DFT results

| formula | system | method | remark | ionisation energy (polarization's positive face) [eV] | ionisation energy (polarization's negative face) [eV] | electron affinity (polarization's positive face) [eV] | electron affinity (polarization's negative face) [eV] | theoretical band gap (counting any surface states) [eV] |
|---|---|---|---|---|---|---|---|---|
| freestanding (011)-oriented HfO$_2$ thin film 8 cation layers thick, cut from the ferroelectric orthorhombic Pca2_1 phase | polar axis c, with 2 × (OH⁻ added on the positive face and H⁺ added on the negative face) per 37 Å² cell | r2SCAN+rVV10 | not checked against measurements; it may have no barrier to the lower form; sensitive to the arrangement of H; only metastable; the k-mesh can miss a band edge | 6.12 | 5.41 | 1.96 | 1.25 | 4.2 |